Mg6TiSe8 in No. 225 | PBEsol+U | bulk modulus 56 GPa
PbSn2HgSe4 in No. 10 | GGA-PBEsol | volume per atom 26 A^3/atom
La2Sc4As2S in No. 8, -2.4% (001) biaxial strain | HSE | volume per atom 24 A^3/atom
TiBi2Sb in Cmc21 | GGA-PBEsol (remark: without LO-TO splitting) | highest phonon wavenumber at q = 0 (without LO–TO splitting) 200 cm^-1
C3H6N8 in No. 2, at 4 GPa | HSE06+D3(BJ) | calculated band-gap energy 5.2 eV
Cd3Hg5O8 in P1 | GW (G0W0@r2SCAN) | calculated smallest direct gap 1.474 eV
C4H2N2O4 in P21/c | r2SCAN+D3(BJ)-ATM | calculated band-gap energy 2.5 eV
Cs2NaNF6 in Fm-3m | WC | volume per atom 16 A^3/atom